DFT results

Within ωB97X-D3(BJ), the transition state of the gas-phase ligand exchange Pt(CH3)2(cod) + SiH2Cl2 → PtH(CH3)(cod) + SiHCl2CH3 (singlet path, step 2 of 2; cod: 1,5-cyclooctadiene) is found to have a d(Si–C) for the bond formed by the reaction of 2.08 Å and a Mayer bond order of the Si–C bond formed in the reaction of 0.78. Within LAK on r2SCAN geometries, an O atom (bonded to 1 In and 3 Ga; to 1 In and 2 Ga without the defect; 3.49 Å from the defect) at an O vacancy (charge +2; the missing O was bonded to 2 In and 2 Ga; nearest metals Ga at 2.3 Å, In at 2.3 Å, Ga at 2.4 Å, In at 2.6 Å and Ga at 3.4 Å) in amorphous In-Ga oxide (In:Ga = 3:1) (remark: such values missed their lab check; a learned potential made the glass; includes a lasting rearrangement of the glass) is found to have a ¹⁷O quadrupole coupling C_Q (eQV_zz/h) of 3.14 MHz. Within r2SCAN+rVV10, the etch step (*N)2(*NH)SiF + HF(g) → (*N)2SiF2···*NH2 (HF adding across the Si-N back bond (to *NH)) on OH/NH-terminated β-Si$_{3}$N$_{4}$(0001) (6.0 OH/nm², 6.0 NH/nm²) (computational cell spanning 1.50 nm² in the surface plane) (remark: this method missed its lab check on barriers; the surface is metastable, as it has a lower form) is found to have an E$_{act}$ (adsorbed reactants → TS) of 1.27 eV. Al on Ga's site next to Li on Ga's site in wurtzite GaN in P63mc (charge 0, spin 1, about C1 symmetry, nucleus: Ga with 4 N at 1.92 to 1.96 Å, 1.96 Å from the atom with the most spin) was studied in r2SCAN on HSE06 geometries (remark: the isotropic part lacks core polarization; in a test radical the isotropic part was over 25% off the all-electron value), where its isotropic hyperfine parameter a(⁶⁹Ga) equals -47.4 MHz and its dipolar hyperfine coupling T(⁶⁹Ga) (A∥ = A$_{iso}$ + 2T) equals 1.12 MHz. Within PBEsol on r2SCAN+rVV10 geometries, an unsupported (101) nanosheet comprising 6 cationic layers of t-ZrO$_{2}$ (P42/nmc) (indexed on a 3.6 × 3.6 × 5.2 Å cell, clean surfaces, 1 Hf substituting for Zr per 45 Å² cell, dopants in the central layers) (remark: not checked against measurements) is found to have a solution energy (taking up monoclinic HfO2 and giving off monoclinic ZrO2) of 0.062 eV per Hf and an absolute change in vacuum-level offset upon doping of 0.00 eV. Within ωB97X-D3(BJ), the transition state of the gas-phase reaction HfCp2Cl2 + Si(NH2)4 → Hf(NH2)Cp2Cl + SiCl(NH2)3 (singlet path; second reactant: a molecular model of an amino group; surface modeled: silicon nitride) is found to have a length of the breaking Hf–Cl bond of 3.71 Å, a Hf–Cl Mayer BO (bond being broken) of 0.12, a length of the breaking Si–N bond of 2.41 Å, a Si–N Mayer BO (bond being broken) of 0.29, a r_Hf–N (forming bond) of 2.15 Å and a Mayer bond order of the incipient Hf···N bond of 0.87. Within rev-vdW-DF2//r2SCAN+rVV10, the ligand transfer Cl* + CF3COOH → CF3COO* + HCl, which hands CF3COO to a top Hf atom (originally bonded to 4 O and 3 Cl) on Cl-covered monoclinic HfO$_{2}$($\bar{1}$11), 9.2 Cl atoms/nm² (simulation cell with a 1.31 nm² cross-section parallel to the surface) (remark: not checked against measurements; a far lower form of the product probably exists; includes the strain of a crowded layer; the product has a lower form) is found to have a net reaction energy including product desorption, relative to the separated reactants of 0.18 eV and a product desorption energy of 0.26 eV. A Ga atom (bonded to 4 O; 3.16 Å from the defect) at an O vacancy (charge 0; the missing O was bonded to 3 Ga; nearest metals Ga at 1.5 Å, Ga at 1.5 Å, Ga at 2.0 Å, Ga at 3.2 Å and Zn at 3.3 Å) in amorphous Ga-Zn oxide (Ga:Zn = 5:1) was studied in DFT (r2SCAN) (remark: such values missed their lab check; a learned potential made the glass), where its C_Q(⁷¹Ga) equals 16.7 MHz and its electric field gradient asymmetry parameter equals 0.85. Within harmonic transition-state theory on r2SCAN+rVV10//rev-vdW-DF2, HCHO* decomposition to HCO* and H* on the (0001) face of ruthenium carrying 2.5 acetylacetonate groups per square nanometer (1.59 nm² cell, acac: acetylacetonate) (remark: the same calculation in rev-vdW-DF2 missed its lab check on clean surfaces' barriers; any barrier to entering the layer is left out) is found to have a decadic logarithm of the reactive sticking coefficient at 300 °C in the absence of blocking by the layer of 0.0. The band of the bend of OH bonded to Si (mixed with the antisymmetric Si-O stretch of OH bonded to Si; the 2nd highest in wavenumber of 3 such; one mode per cell) at the reacting site after the step (O)2Hf(NEtMe)2* + H2O → (O)2Hf(NEtMe)(OH)* + HNEtMe (earlier: Hf(NEtMe)4 binds at O-H and loses NEtMe as HNEtMe, then the grafted group loses NEtMe as HNEtMe to another O-H) on amorphous SiO2 with 4.1 OH per nm² (1.5 nm² cell) was studied in DFT-PBEsol (remark: such values missed their lab check in r2SCAN+rVV10; one small patch, and a learned potential made the glass; the product may have lower forms), where its ν̃_harm equals 923 cm^-1. BH$_{3}$(ad) → BH$_{2}$(ad) + H(ad) on Cp/Mo(110) (Cp precoverage 2.3 × 10¹⁴ cm⁻²) (1.75 nm² of surface per periodic cell) was studied in rev-vdW-DF2 (remark: this method missed its lab check on clean surfaces' barriers; the barrier may be too high, as the path starts above the reactants' lowest state), where its E$_{TS}$ − E$_{IS}$, with the adsorbed reactant as initial state equals 0.53 eV and its reverse reaction barrier with respect to separately adsorbed products equals 0.59 eV. Within a collision-limit estimate on PBE0-D3(BJ), the gas-phase reaction BMe2(SiCl3) → BMe2 + SiCl3 (remark: not checked against measurements) is found to have a maximum possible log10 k∞ at 200 °C, k∞ in s⁻¹ of -20.2, a maximum possible log10 k∞ at 300 °C, k∞ in s⁻¹ of -13.3 and a maximum possible log10 k∞ at 400 °C, k∞ in s⁻¹ of -8.4. Within r2SCAN+rVV10, the reaction Si-O + HF → Si-F + H-O of one molecule with one Si-O bond in glassy CaMgSi$_{2}$O$_{6}$ (for one 1.6 Å Si–O bond chosen for a low-energy transition state, attacked Si bonded to 4 O, leaving O bonded to 1 Si and 2 Ca at 94° and 134° to that bond) (remark: barely checked against measurements; a learned potential made the glass; other bonds change too; probably about 0.2 eV too low, to judge by coupled cluster on molecules; the search is unsure in glasses with a metal; the attacked bond doesn't fully break) is found to have an E$_{TS}$ (vs. free gas + empty glass) of -0.40 eV. Within hybrid DFT (HSE06), a Si vacancy with added 2 H near the interface of pseudomorphic Si0.5Ge0.5 on Si(001) (3.4 Å into the Si from interface 1) (remark: one site in one model; the defect moves or rebonds away from this site; not checked against measurements) is found to have an energy required to remove 2 H as free atoms, with the charge staying at -1 of 5.92 eV. The etch step (*Ge)GeHF2 + HF(g) + H2O(g) → *GeH + GeHF3(g) + H2O(g) (HF breaking the last Ge-Ge back bond, with H2O as the proton's relay) on Ge(111) with a single hydrogen atom chemisorbed on each first-layer germanium atom (computational cell spanning 1.25 nm² in the surface plane) was studied in rev-vdW-DF2//r2SCAN+rVV10 (remark: r2SCAN+rVV10 missed its lab check on barriers; a lower path may exist), where its E$_{act}$ (adsorbed reactants → TS) equals 1.62 eV, its transition-state energy relative to the separated reactants equals 0.73 eV and its backward barrier from the surface-bound products equals 0.93 eV. Within transition-state theory with Eckart tunneling on PW6B95-D3(BJ)//ωB97X-D3(BJ), the abstraction by H in the gas phase, Al(CH$_{3}$CH(CH$_{3}$)O)(CH$_{3}$)$_{2}$ + H → Al(CH$_{3}$C(CH$_{3}$)O)(CH$_{3}$)$_{2}$ + H$_{2}$ is found to have a log₁₀ of the second-order rate constant (cm³ molecule⁻¹ s⁻¹) in the infinite-pressure limit at 100 °C of -12.7, a log₁₀ of the second-order rate constant (cm³ molecule⁻¹ s⁻¹) in the infinite-pressure limit at 200 °C of -12.4, a log₁₀ of the second-order rate constant (cm³ molecule⁻¹ s⁻¹) in the infinite-pressure limit at 300 °C of -12.2 and a log₁₀ of the second-order rate constant (cm³ molecule⁻¹ s⁻¹) in the infinite-pressure limit at 400 °C of -12.0.